Q: What does r²SCAN give for an ordered alloy with aluminum at a site fraction x = 1/16 on the silicon sublattice of Si (silicon) (Fd-3m, no. 227) (neutral Si15Al cell of symmetry F-43m, in tension along [111], other stresses relaxed) (remark: on a coarse k-mesh that may miss the band edges)?
A: The E_LUMO − E_HOMO at the r²SCAN σ_max (0 in case of carrier doping by the impurity) is 0.00 eV.

Q: What does HSE06 on r2SCAN geometries give for cubic Ge (germanium) (Fd-3m, no. 227) (under a constant hydrostatic pressure of 8 GPa, in tension along [100], other stresses relaxed, stress and strain counted from the hydrostatic state) (remark: past the first instability in r2SCAN; on a coarse k-mesh that may miss the band edges)?
A: The band gap at the r2SCAN maximum stress is 0.00 eV.

Task: estimate the HSE06 on r2SCAN geometries result for hexagonal AlN (aluminum nitride) (P6_3mc, no. 186) (wurtzite structure, in shear on (11-20) along [0001], other stresses relaxed) (remark: past the first instability in r2SCAN; on a coarse k-mesh that may miss the band edges).
Answer: band gap at the r2SCAN maximum stress 4.21 eV